Computed values

Formula & Space group & Functional & Main peak position of the TDDFT energy-loss function [eV] \\
\hline
Ir2H & No. 162 & time-dependent LDA & 32.2 \\
LiAc3AlS7 & P63 & time-dependent r2SCAN & 24.2 \\
Si5N7 & P-1 & time-dependent r2SCAN & 24.5 \\
Ru2Si & No. 62 & time-dependent r2SCAN & 26.9 \\
α-boron & No. 166 & time-dependent LDA & 25.0 \\
silicon nitride & No. 62 & time-dependent r2SCAN & 24.4 \\
AlHS2 & No. 33 & time-dependent LDA & 18.4 \\
PtBe5 & No. 216 & time-dependent LDA & 22.2 \\
HfMo8Ga & No. 166 & time-dependent LDA & 23.4 \\
LiAcCl4 & I41/a & time-dependent LDA & 24.0 \\
magnesium thioaluminate & No. 166 & time-dependent r2SCAN & 18.5 \\
lithium metathioborate & No. 122 & time-dependent r2SCAN & 21.0 \\
BAsS4 & No. 82 & time-dependent LDA & 20.5 \\
rock-salt hafnium nitride & - & time-dependent LDA & 22.8 \\